r2SCAN gives Sr2Zn2Ga (C2/m) a C11 of 56.2 GPa, a C12 of 26.5 GPa, a C13 of 13.0 GPa, a C22 of 71.3 GPa, a C23 of 20.4 GPa and a C33 of 57.7 GPa.